First-principles data

* germanium (Ge), 2D sheet: PBEsol mean nearest-neighbor separation 2.343 Å, out-of-plane distance between the outermost atoms 0.000 Å, cell parameter a 4.058 Å, average of the 3 shortest interatomic distances from the Ge site 2.343 Å
* scandium aluminate (ScAlO3) in R3c, uniaxial strain ∥ [0001]: -3.6%, transverse dimensions constant: PBEsol mean nearest-neighbor separation 1.897 Å, shortest center-to-vertex distance in the Sc coordination polyhedron 2.045 Å, largest Sc–ligand distance in the first coordination shell 2.210 Å
* Al7P3Sb4 in R3m, at the lattice parameters of Ga7P3Sb4: PBEsol mean nearest-neighbor separation 2.472 Å, average of the 4 shortest interatomic distances from the Al site 2.531 Å
* HfO10Zr4 in I4/m, biaxially strained by +1.5% in the (100) plane, cell otherwise fixed: PBE mean nearest-neighbor separation 2.229 Å, shortest center-to-vertex distance in the O coordination polyhedron 2.225 Å, largest O–ligand distance in the first coordination shell 2.245 Å
* Ge3Pt4Si3 in Pm, [100]–[001] shear strain: +6.75%: PBEsol mean nearest-neighbor separation 2.426 Å, shortest center-to-vertex distance in the Ge coordination polyhedron 2.397 Å, largest Ge–ligand distance in the first coordination shell 2.847 Å
* MgZnGe2O6 in R3, on the lattice of MgZnSi2O6: PBEsol mean nearest-neighbor separation 1.845 Å, average of the 6 shortest interatomic distances from the Ge site 1.864 Å
* Al2Ga2InP5 in R3m, biaxially strained by +3% in the (11-20) plane, cell otherwise fixed: PBEsol mean nearest-neighbor separation 2.427 Å, shortest center-to-vertex distance in the P coordination polyhedron 2.409 Å, largest P–ligand distance in the first coordination shell 2.604 Å
* TiW6 in Fmmm, biaxially strained by +2.4% in the (001) plane, cell otherwise fixed: PBEsol mean nearest-neighbor separation 2.741 Å, shortest center-to-vertex distance in the W coordination polyhedron 2.731 Å, largest W–ligand distance in the first coordination shell 2.801 Å